DFT results

An O atom (bonded to 2 In and 1 Zn; 2.56 Å from the defect) at interstitial H (charge -1; as a hydroxyl; nearest metals In at 2.5 Å, In at 2.5 Å, In at 2.8 Å, Zn at 2.8 Å and In at 3.0 Å) in a-InGaZnO4 (cooling rate 270 K/ps) was studied in r2SCAN meta-GGA (remark: such values missed their lab check; a learned potential made the glass; metals trap two of the electrons, and in HSE06 such forms are almost never as stable as charge +1), where its quadrupole coupling C_Q of ¹⁷O equals -4.65 MHz and its field-gradient asymmetry η equals 0.69.
Within ωB97M-V//r2SCAN+rVV10, the reaction Ru(C5H5)* + H2 → RuH* + CpH on methylated amorphous SiO2 (a model of SiOCH), with 2.8 Si-CH3 and 1.4 OH per nm², carrying the product of O-H* + RuCp2 → O-Ru(C5H5)* + CpH (1.45 nm² supercell) (remark: not checked against measurements; a lower path may exist; a spin crossing wasn't calculated; its electronic state is in doubt; one patch of a glass that a learned potential made; the slab may have a lower form) is found to have an activation barrier (from the adsorbed state) of 1.69 eV and a transition-state energy (relative to the separated reactants) of 1.24 eV.